First-principles data

Crystal  Space group  System  Theory  Remark  Result
amorphous In-Ga-Zn-O (In:Ga:Zn = 2:1:2)  -  O atom (bonded to 2 In, 1 Ga and 1 Zn at 1.91 to 2.30 Å), defect-free, quenched sample 3  LAK on r²SCAN geometries  such values missed their lab check; a learned potential made the glass  ¹⁷O quadrupole coupling constant (C_Q) -1.89 MHz
hexagonal ReB2  P63/mmc  -  r²SCAN with spin–orbit coupling  not checked against measurements  EPC constant λ 0.234; transport e-ph coupling strength in the a direction, λ_tr,a 0.279; transport electron-phonon coupling constant λ_tr along c 0.262; logarithmically averaged phonon energy ħω_log 35.3 meV
aqueous cleavage of the Si-O bond of Si(OH)2-O in the ring Si(OH)2O(Si(OH)2O)3 (a cluster model of SiO2) by HF2⁻  -  3 further explicit waters, etchant at 1 mol/L, associative path  ωB97M-V/SMD//B3LYP-D4  this method missed its lab check  ΔG_RC relative to isolated reactants (T = 25 °C) -24.0 kJ mol⁻¹; ΔG at 25 °C from the separated reactants to the first transition state (Si–F bond formation with hydrogen transfer) 22.1 kJ mol⁻¹; Gibbs free energy of the first intermediate (adduct) relative to the separated reactants at 25 °C -3.1 kJ mol⁻¹; free energy of the hydrogen-transfer transition state TS2 with respect to the isolated reactants at 25 °C 9.7 kJ mol⁻¹; free energy of intermediate 2 (an adduct) with respect to the isolated reactants at 25 °C 7.9 kJ mol⁻¹; Gibbs energy ΔG at 25 °C of the third intermediate (an adduct) referenced to infinitely separated reactants 13.6 kJ mol⁻¹
polar orthorhombic (Pca21) Hf0.5Zr0.5O2  -  (111) film at 0% biaxial strain, one quasi-random Hf16Zr16O64 cell, lowest unconstrained path found for polarization reversal in 32 formula units  DFT (LDA)  not checked against measurements  polarization switching barrier 57.0 meV per formula unit
h-BN-like layered hexagonal AlN (layers held flat)  -  clamped to the wurtzite phase's (0001) plane at +2% biaxial strain  r²SCAN+rVV10  not checked against measurements  lattice constant a 3.166 Å; c-axis lattice constant 4.292 Å
gas-phase ion-pair formation e⁻ + HfCp2(NH2) → HfCp2⁺ + NH2⁻ + e⁻  -  -  r²SCAN-D4//ωB97X-D3(BJ)  not checked against measurements  0 K thermochemical limit for the reaction 9.28 eV
vacuum-separated Hf0.5Zr0.5O2 (201) slab containing 8 cation planes and constructed from the antipolar orthorhombic structure (space group Pbca)  -  indexed on a 10.0 × 5.2 × 5.1 Å cell, Hf and Zr in alternate planes, bare  r²SCAN+rVV10  not checked against measurements  surface formation energy (mean of both faces) 1.88 J/m^2; ΔE_tot w.r.t. the bulk P21/c phase 568.1 meV per cation; energy of the uncleaved crystal above the bulk monoclinic phase (space group P21/c) 21.6 meV per cation; magnitude of the vacuum-level offset between the two faces 0.01 eV
LiLaSn2  Cmcm  r2SCAN structure, axes c < a < b  DFT-PBEsol  -  average Fermi velocity 6.21 ×10⁵ m/s
RuAl  Pm-3m  H bound to the Ru vacancy  r²SCAN+rVV10 on rescaled r²SCAN geometries  not checked against measurements  log₁₀ c_v for 50% H trapping at 100 °C (c_v in vacancies per host atom) -8.4; log₁₀ c_v for 50% H trapping at 400 °C (c_v in vacancies per host atom) -4.8; log₁₀ c_v for 50% H trapping at 800 °C (c_v in vacancies per host atom) -3.2
bcc W(110) / 6 atomic planes of Ta-terminated anti-CdI2-type Ta2N(0001) / bcc W(110) junction  -  listed from the bottom up, matched at 9:8:9 surface cells, strained by up to 2.1%, close-packed rows parallel  DFT-r2SCAN  an idealized interface  interplanar separation across the lower W/Ta2N interface 2.35 Å; closest W-N approach between the lower W and the Ta2N 3.73 Å; closest W-Ta approach between the lower W and the Ta2N 2.75 Å
amorphous In-Ga-Zn-O (In:Ga:Zn = 2:2:1)  -  O atom (bonded to 2 In and 1 Ga; 3.40 Å from the defect) at interstitial H (charge -1; as H on metal; nearest metals In at 1.7 Å, In at 3.1 Å, In at 3.2 Å, Ga at 3.4 Å and Ga at 3.5 Å)  HSE06 on r²SCAN geometries  such values missed their lab check; a learned potential made the glass; usually not the lowest form at this charge; includes a lasting rearrangement of the glass  ¹⁷O quadrupole coupling constant (C_Q) 6.23 MHz
ZrN(100)-supported Al_3 cluster (bare support)  -  lowest form found, unreacted with the surface  DFT-PBEsol  the same calculation in r2SCAN+rVV10 missed its lab check  E_b/n relative to isolated adatoms (positive = attractive) 0.28 eV; detachment energy of one atom to an isolated adatom 0.29 eV; formation energy per metal atom (reference: bulk metal) 0.16 eV; energy released per atom on forming the adsorbed cluster from free gas-phase atoms (positive if exothermic) 3.65 eV
isolated neutral Ar–Sc diatomic system  -  lowest electronic state found, relative to the separate atoms  scalar-relativistic CCSD(T)  not checked against measurements  interaction potential at an internuclear distance of 1.1 Å 63.08 eV; interaction potential at an internuclear distance of 1.2 Å 44.29 eV; interaction potential at an internuclear distance of 1.3 Å 31.36 eV; interaction potential at an internuclear distance of 1.4 Å 22.28 eV; interaction potential at an internuclear distance of 1.5 Å 15.79 eV; interaction potential at an internuclear distance of 1.6 Å 11.08 eV
isolated neutral Mg–Re diatomic system  -  lowest electronic state found, spin-unrestricted  scalar-relativistic PBE0  unlike r2SCAN's  twice the total spin projection (2S_z) at 2 Å 5
silicon nitride wet-etch step in which aqueous HF with H3PO4 breaks the Si-N bond of the model cluster Si(NHSiH3)3-NH2  -  3 further explicit waters, etchant at 1 mol/L, its parts already together, associative path  ωB97M-V/C-PCM//B3LYP-D4  this method missed its lab check  product-complex free energy at 25 °C, referenced to the free reactants -69.9 kJ mol⁻¹
amorphous In-Ga-Zn-O (In:Ga:Zn = 4:2:3)  -  In atom (bonded to 5 O; 3.45 Å from the defect) at an O vacancy (charge +2; the missing O was bonded to 2 In and 1 Ga; nearest metals In at 2.3 Å, In at 2.3 Å, Ga at 2.4 Å, Zn at 2.6 Å and Zn at 3.4 Å)  DFT-r2SCAN  not checked against measurements; a learned potential made the glass; without the cell's charged background, about 0.2 eV higher per unit of positive charge; with the core hole its sign may differ  ΔE_B(In 1s, initial state) with respect to the pristine-film In average 0.26 eV; ΔE_B(In 1s, initial state) with respect to the same site in the defect-free cell 0.14 eV
isolated neutral He–Ne diatomic system  -  lowest electronic state found, classical scattering by the repulsive part of the potential, by centre-of-mass energy  scalar-relativistic ωB97M-V  the same calculation in r2SCAN missed its lab check on noble gases' repulsion below 80 eV  momentum-transfer cross section at 100 eV 0.800 Å²; momentum-transfer cross section at 300 eV 0.311 Å²; momentum-transfer cross section at 1000 eV 0.101 Å²; momentum-transfer cross section at 3000 eV 0.0279 Å²
bixbyite In2O3  Ia-3  Va_O-N_O associate, charge +1  DFT-r2SCAN  such values missed their lab check  initial-state O 1s BE shift vs. pristine bulk (one atom at 2.8 Å from the defect center, lower-valued of 2 distinct environments there) 0.13 eV; initial-state chemical shift of the oxygen 1s binding energy, referenced to the perfect lattice, for the atom with the higher value of 2 distinct kinds lying 2.8 Å from the centre of the defect 0.71 eV; initial-state O 1s core-level binding energy shift relative to the pristine crystal for an atom 3.0 Å from the defect center 0.03 eV; initial-state O 1s BE shift vs. pristine bulk (one atom at 3.1 Å from the defect center, lower-valued of 2 distinct environments there) 0.15 eV; initial-state chemical shift of the oxygen 1s binding energy, referenced to the perfect lattice, for the atom with the higher value of 2 distinct kinds lying 3.1 Å from the centre of the defect 0.74 eV; initial-state O 1s core-level binding energy shift relative to the pristine crystal for an atom 3.2 Å from the defect center 0.64 eV
Sc_Ga–Sc_Ga pair at the 180° (10-10) domain wall in wurtzite GaN  -  the zigzag inversion boundary IDB*, charge 0, defect at (0.333, 0.667, 0) and (-0.333, 0.333, -0.5) of the non-polar parent's cell, one defect per 99 Å² of wall  HSE06 on r²SCAN+rVV10 geometries  not checked against measurements  defect–domain-wall binding energy (positive = attractive) 0.219 eV; energy difference between the two domains (absolute value) 0.000 eV
dried amorphous SiO2 with 1.4 × 10¹⁴ free OH/cm² and strained, exposed surface Si  -  reaction SiH3Cl → SiH3* + Cl* (opening one of the surface's Si-O bonds), 1.45 nm² cell, gas at 10 Pa  transition-state theory on HSE06-D3(BJ)//r²SCAN+rVV10  r2SCAN+rVV10 missed its lab check on sticking probabilities; an unconfirmed saddle; one patch of a glass that a learned potential made; the product can fall back, so it assumes a further step that takes 1 s; the slab has a lower form; with estimated vibrations  log10 of the net rate per site in s⁻¹ at 150 °C, ignoring competing reactions 2.1; log10 of the net rate per site in s⁻¹ at 250 °C, ignoring competing reactions 0.0; log10 of the net rate per site in s⁻¹ at 350 °C, ignoring competing reactions -2.0; log10 of the net rate per site in s⁻¹ at 450 °C, ignoring competing reactions -3.5
CO2 adsorbed on hydroxylated α-Al2O3(0001), with 15.3 bridging OH per nm²  -  coverage 0.73 per nm², intact  r²SCAN+rVV10  -  surface distortion energy 0.02 eV; E_def(adsorbate) 0.02 eV; adsorbate-surface interaction energy E_int at the adsorbed geometry -0.45 eV; dispersion component of the adsorption energy from the nonlocal correlation functional -0.14 eV; ZPE change on adsorption 0.02 eV; highest adsorbate harmonic frequency 2395 cm-1
the gas-phase ion-pair formation e⁻ + GaCl2(NSi2H6) → GaCl2⁻ + NSi2H6⁺ (rearranged) + e⁻  -  -  ωB97M-V//ωB97X-D3(BJ)  not checked against measurements  0 K thermochemical limit for the reaction 6.51 eV
solid Al(C2H6Te)Cl3 (C2H6Te has SMILES C[Te]C)  -  molecular crystal, space group Pbcm, 4 formula units per primitive cell  rev-vdW-DF2  -  ρ 2.278 g cm⁻³; min(a, b, c) 6.219 Å; second-shortest cell length 10.425 Å; lattice constant along the longest cell axis 13.090 Å; lowest zone-center optical phonon frequency 7 cm-1
Sb in place of one Al atom 4.2 Å below the Al/Ni-terminated NiAl(110) surface  -  -  BEEF-vdW on rescaled rev-vdW-DF2 geometries  the same calculation in rev-vdW-DF2 missed its lab check on pure metals  formation energy of substitutional Sb at the Al site relative to SbH3(g) − 3/2 H2(g) and Al(s) 0.76 eV
pseudomorphic Co on Ag(111)  -  -  r²SCAN+rVV10  this method missed its lab check on wetting  first-layer binding energy per atom with respect to isolated gas-phase atoms (positive if bound) 3.68 eV; energy per atom for the first ML to go subsurface, under the outermost substrate layer -0.35 eV
gas-phase reaction C6H5NH2 + Si(OH)3(Si(OH)3) → SiH(OH)3 + Si(OH)3(NHC6H5)  -  second reactant: a molecular model of an oxygen vacancy, which is an Si-Si bond; surface modeled: silica  r²SCAN-D4//ωB97X-D3(BJ)  not checked against measurements  298 K reaction enthalpy -92.5 kJ mol⁻¹
the aqueous oxidation of the Si-H bond of Si(OH)2F-H by H2O2  -  3 further explicit waters, etchant at 1 mol/L, multistep oxidation  PBE0-D3(BJ)/SMD//B3LYP-D4  this method missed its lab check; the change with temperature is unreliable  log10 k (Eyring, per bond, k in s⁻¹, 80 °C, 1 M etchant) -2.0
gas-phase ion-pair formation e⁻ + Et2S → CH3CH2SCH2CH2⁺ (rearranged) + H⁻ + e⁻  -  parent molecule: diethyl sulfide  ωB97M-V//ωB97X-D3(BJ)  not checked against measurements  0 K thermochemical limit for the reaction 9.55 eV
an intermediate of the gas-phase ligand exchange MoCl5 + AlI3 → MoCl4I + AlClI2  -  doublet, with both the old and the new bonds  ωB97X-D3(BJ)  -  entropy relative to the separated reactants at 298 K and 1 bar -184.3 J/(mol K); net Hirshfeld charge on the first reactant moiety 0.11 e; sum of atomic spin populations over the first reactant 0.98
reaction Ta(CH3O)5(g) + 2 SiH4(g) → TaSi2(s) + 5 CO(g) + 23/2 H2(g)  -  -  rev-vdW-DF2  this method missed its lab check, putting depositions too far uphill  reaction energy without zero-point or thermal corrections 9.96 eV; ΔG at 200 °C with each gas at 1 bar -0.08 eV; ΔG at 300 °C with each gas at 1 bar -1.76 eV; ΔG at 400 °C with each gas at 1 bar -3.46 eV
amorphous Si3N4 with 4.3 NH2 and 4.3 NH per nm²  -  reaction NH2* + Hhfac → hfac* + NH3 (Hhfac = hexafluoroacetylacetone (enol)), 1.16 nm² cell  rev-vdW-DF2//r²SCAN+rVV10  not checked against measurements; its edge-sharing tetrahedra may be unusually reactive; one patch of a glass that a learned potential made; the slab has a lower form  reaction energy before product desorption, relative to the separated reactants -0.67 eV; overall energy change of reaction from isolated reactants to isolated products -0.57 eV; desorption energy of the gaseous by-product 0.10 eV
gas-phase reaction CoCp(CO)2 + Si(OH)4 → Co(OSi(OH)3)(CO)2 + CpH  -  second reactant: a molecular model of a silanol, in a model with no Si-H; surface modeled: silica  PW6B95-D3(BJ)//ωB97X-D3(BJ)  not checked against measurements  enthalpy barrier at 298 K with respect to the free reactants on the triplet potential energy surface 92.0 kJ mol⁻¹